First-principles data

Compound, Symmetry, System, measured, Functional, Remark, Result
tungsten hexachloride (WCl6), R-3, P = 4.5 GPa, "WCl6 (R-3) at ambient pressure: density 3.52 g/cm³ (288 to 298 K); WCl6 (α, R-3) at ambient pressure: a = 6.088, c = 16.68 Å", HSE06+D3, -, lattice constant a 5.761 Å; lattice constant c 15.89 Å; density 4.326 g/cm³; mean distance to the nearest neighbour 2.264 Å; shortest distance from Cl to its first shell of neighbours 2.264 Å; longest distance from Cl to its first shell of neighbours 2.264 Å
post-perovskite manganese metagermanate, -, -, "MnGeO3 (orthopyroxene (enstatite type), Pbca): ordered moment 4.37 μB (for Mn, 1.1 K, first Mn sublattice, neutron diffraction)", LDA+U, not the ground state, largest spin moment on one atom 4.483 μB